When a C atom (in C9H21O3Ti; bonded to 3 H and C; one of 6 alike) of the adsorbed product of the step O-H* + Ti(OiPr)4 → O-Ti(OiPr)3* + iPrOH on HfO2(001) (monoclinic, hydroxylated, bridging OH at 7.6 nm⁻²) (coverage 0.95 per nm²) is calculated with PBEsol ΔSCF on r2SCAN+rVV10 geometries (remark: its lab check passed, but had no case like this; the product may have lower forms), the EB(C 1s) (adsorbate-free surface E_vac = 0, calibrated to one experimental line) is 289.76 eV.
When a C atom (bonded to 2 H, O and C) of intact adsorbed EtOH on Al2O3(1-102) (α phase, clean surface) (coverage 0.82 per nm²) is calculated with PBEsol ΔSCF on r2SCAN+rVV10 geometries, the EB(C 1s) (adsorbate-free surface E_vac = 0, calibrated to one experimental line) is 292.31 eV.
When a C atom (in C11H20O2; bonded to H and 2 C) of reacted 2,2,6,6-tetramethyl-3,5-heptanedione (enol) (inserted into a surface Si-N bond) on a-Si3N4 surface at coverages of 4.3 nm⁻² for NH2 and 4.3 nm⁻² for NH (coverage 0.43 per nm²) is calculated with r2SCAN ΔSCF on r2SCAN+rVV10 geometries (remark: its lab check passed, but had no case like this; one small patch, and a learned potential made the glass; the surface is metastable, as it has a lower form; other products may be lower), the EB(C 1s) (adsorbate-free surface E_vac = 0, calibrated to one experimental line) is 287.96 eV.
We ran r2SCAN ΔSCF on r2SCAN+rVV10 geometries on a C atom (in C8H21N2Sn; bonded to 3 H and N; one of 4 alike) of the adsorbed product of the step O-H* + Sn(tBu)(NMe2)3 → O-Sn(tBu)(NMe2)2* + HNMe2 on α-cristobalite SiO2 (101) with silanol number αOH = 4.9 nm⁻² (single silanols) (coverage 0.61 per nm²) (remark: its lab check passed, but had no case like this; the product may have lower forms) and found that its EB(C 1s) (adsorbate-free surface E_vac = 0, calibrated to one experimental line) is 291.39 eV.
We ran PBEsol ΔSCF on r2SCAN+rVV10 geometries on a C atom (in C3H9Sn; bonded to 3 H and Sn; one of 3 alike) of the adsorbed product of the step O-H* + SnMe4 → O-SnMe3* + CH4 on hydroxylated wurtzite ZnO(0001), with 5.6 bridging OH per nm² (coverage 0.92 per nm²) (remark: its lab check passed, but had no case like this; the slab has an unscreened polarization field; the slab's own field lowers the top's lines by roughly 0.2 eV against the substrate's; the product may have lower forms) and found that its EB(C 1s) (adsorbate-free surface E_vac = 0, calibrated to one experimental line) is 288.28 eV.
When a C atom (bonded to 3 H and In; C-In 2.19 Å) of intact adsorbed InMe3 on clean monoclinic ZrO2(-111) slab (coverage 0.75 per nm²) is calculated with HSE06 ΔSCF on r2SCAN+rVV10 geometries (remark: its lab check passed, but had no case like this), the EB(C 1s) (adsorbate-free surface E_vac = 0, calibrated to one experimental line) is 288.57 eV.
When a C atom (in COS; bonded to O and S, and to Si of the surface) of reacted COS (inserted into a surface Si-Si bond) on (2×1)-reconstructed Si(100) surface with one Si–OH and one Si–H per dimer, all Si–OH on the same side of the row (coverage 0.85 per nm²) is calculated with HSE06 ΔSCF on r2SCAN+rVV10 geometries (remark: its lab check passed, but had no case like this; the surface is metastable, as it has a lower form; other products may be lower; less sure, as electrons probably drifted into a level that the hole pulls down), the EB(C 1s) (adsorbate-free surface E_vac = 0, calibrated to one experimental line) is 290.85 eV.
We ran HSE06 ΔSCF on r2SCAN+rVV10 geometries on a C atom (bonded to 3 H and O) of intact adsorbed MeOH on partially F-terminated AlN(0001) (three F to every four top Al atoms) (coverage 1.00 per nm²) (remark: its lab check passed, but had no case like this; the slab has an unscreened polarization field; the slab's own field lowers the top's lines by roughly 0.55 eV against the substrate's; a bond of the surface opens) and found that its EB(C 1s) (adsorbate-free surface E_vac = 0, calibrated to one experimental line) is 292.78 eV.
We ran PBEsol ΔSCF on r2SCAN+rVV10 geometries on a C atom (in C6H16NSi; bonded to H, N and 2 C; one of 2 alike) of reacted SiH3(NiPr2) (split into C6H16NSi (on Cu) and H (on Cu)) on clean Cu(100) (coverage 0.99 per nm²) (remark: its lab check passed, but had no case like this; other products may be lower; the hole is probably overscreened in this small cell) and found that its C 1s core-level binding energy relative to EF (calibrated against one experimental peak) is 285.56 eV.
We ran r2SCAN ΔSCF on r2SCAN+rVV10 geometries on a C atom (in C12H29N3Ta; bonded to N and 3 C) of the adsorbed product of the step Ta(NtBu)(NEt2)3 → Ta(NtBu)(NEt2)2* + NEt2* on TiN(100) (clean surface) (coverage 0.86 per nm²) (remark: its lab check passed, but had no case like this; the product may have lower forms; the hole is probably overscreened in this small cell) and found that its C 1s core-level binding energy relative to EF (calibrated against one experimental peak) is 287.12 eV.